Computed values

Ca3Sn (P63/m)
functional: r2SCAN+D3(BJ)
density of states within about 0.2 eV of the Fermi level: 0.297 states/eV per atom

Mn (Cmcm), neutral B interstitial, 24-atom cell
functional: HSE06
density of states within about 0.4 eV of the Fermi level: 0.724 states/eV per atom

Bi2Sb2STe5, sheet
functional: r2SCAN
ionization energy: 5.26 eV

Ta2WMo8 (C2/m)
functional: PBEsol
elastic Debye temperature: 413.8 K

Pt2S3Se, neutral antisite S on the Se sublattice (SSe) in a sheet, vs. pure elements, 36 atoms/cell
functional: PBEsol
defect formation energy: -0.09 eV

AgAl6 (I4/mmm), (1 0 1) surface, film 8.6 angstroms in thickness
functional: TASK
work function: 3.69 eV

Y2Ti2Ga2B (C2/m)
functional: HSE06
volume: 20.0 Å³/atom

Sc2MoGa5 (I4mm), Zr atom occupying a Sc lattice site (ZrSc), substitution level 1/8
functional: LDA
density of states within about 0.4 eV of the Fermi level: 0.439 states/eV per atom

Ta4Pt5Ge5 (P1), Si atom occupying a Ge lattice site (SiGe) (9-fold site), substitution level 1/10
functional: PBEsol
remark: doubtful: it relaxed to a cell whose proportions differ from the given one's by over 8%
substitution energy: -0.20 eV

B19 VPt, (0 0 1) surface, film 19.0 angstroms in thickness
functional: HSE06
theoretical band gap: 0.00 eV

AgCu19 (P-1)
functional: rev-vdW-DF2
density of states within about 0.4 eV of the Fermi level: 0.293 states/eV per atom

FePt3 (P63/mmc), (10-10) surface, 9.5 Å film
functional: r2SCAN
net moment: 1.21 μB/atom

SnGe3 (I-42d), In atom occupying a Sn lattice site (InSn), substitution level 1/8
functional: vdW-DF-C09
remark: doubtful: it includes the strain energy of another functional's geometry
substitution energy: 0.38 eV

LaRhAgGa2 (P4/nmm), (1 0 0) surface, film 8.6 angstroms in thickness
functional: HSE06
work function: 3.81 eV

Sc6Si2GeBr6 (C2/m)
functional: r2SCAN+D3(BJ)
density: 3.990 g/cm³
mean distance to the nearest neighbour: 2.719 Å
lattice constant a: 6.639 Å
lattice constant b: 11.50 Å
lattice constant c: 9.826 Å
β of the conventional cell: 103.0 °

V7Al (R-3m)
functional: LDA
density of states within about 0.4 eV of the Fermi level: 1.348 states/eV per atom

YCu3O4 (Pm-3n), neutral C interstitial, 32-atom cell
functional: HSE06
density of states within about 0.4 eV of the Fermi level: 0.251 states/eV per atom

Ni4AgS8 (F-43m)
functional: PBEsol
energy of formation: -0.29 eV/atom

LaYO3 (P-6m2), neutral La vacancy, 30-atom cell, from the pure elements
functional: r2SCAN
defect formation energy: 11.28 eV

ZrPt4Pd (Cmcm), (0 1 0) surface, film 5.9 angstroms in thickness
functional: TASK
work function: 4.34 eV

Cu2TeSe3 (Cc), (010) surface, 17.1 Å film
functional: PBEsol
theoretical band gap: 0.28 eV

β1-Ni3Si, Al atom occupying a Ni lattice site (AlNi), substitution level 1/24
functional: r2SCAN
density of states within about 0.4 eV of the Fermi level: 0.482 states/eV per atom

Co2ZnAl3 (P4/mmm)
functional: PBEsol+DMFT
largest lasting moment of a d shell in the paramagnet: 0.255 μB
largest instantaneous moment of a d shell: 1.325 μB
mass enhancement of the quasiparticles: 1.505

SrAg2Bi2 (P4/nmm)
functional: SG4
remark: doubtful: it includes the strain energy of another functional's geometry
energy of formation: -0.34 eV/atom